We ran r2SCAN on SrLa<sub>3</sub>Zn<sub>2</sub> (space group P4/mmm) and found that its average DOS within approximately ±0.2 eV of the Fermi level is 1.219 states/eV per atom, its direction-averaged Drude plasma frequency is 2.937 eV, its in-plane Drude plasma frequency is 3.265 eV, its direction-averaged ρλ is 16.39 10⁻¹⁶ Ω m², its basal-plane ρλ is 13.94 10⁻¹⁶ Ω m² and its c-axis resistivity scaling figure of merit (ρ<sub>0λ</sub>) is 25.30 10⁻¹⁶ Ω m².

When CoNiAl<sub>2</sub> (space group Cm) (constrained to the PtNiAl<sub>2</sub> lattice) is calculated with PBEsol, the average DOS within approximately ±0.2 eV of the Fermi level is 0.788 states/eV per atom, the average electron speed at the Fermi level is 2.652 10⁵ m/s, the degree of spin polarisation around E<sub>F</sub> is -26.19 %, the largest single-site spin moment (m<sub>max</sub>) is 0.486 μB, the direction-averaged Drude plasma frequency is 3.939 eV and the direction-averaged ρλ is 11.79 10⁻¹⁶ Ω m².

When Ca3Zn (space group Pm-3m) is calculated with r2SCAN-L, the average DOS within approximately ±0.2 eV of the Fermi level is 1.171 states/eV per atom.

We ran TM on CdSn<sub>2</sub>As<sub>2</sub> (space group R-3m) and found that its average DOS within approximately ±0.2 eV of the Fermi level is 0.291 states/eV per atom.